Calculated properties

We ran HSE06+D3(BJ) on monoclinic C2As2F12N2Te4 (space group P21/c) (remark: without LO-TO splitting) and found that its highest zone-center phonon is 2458 cm⁻¹.
When orthorhombic FePtNi2Si5 (space group Imm2) is calculated with r2SCAN meta-GGA (remark: doubtful), the formation energy is -0.3 eV per atom.
We ran WC on Ni2In-type MnFeGe (space group P63/mmc) and found that its magnetic moment is 1.3 μB per atom.
We ran DFT (PBEsol) on Sn2BO3Br (space group P321) and found that its formation energy is -1.7 eV per atom.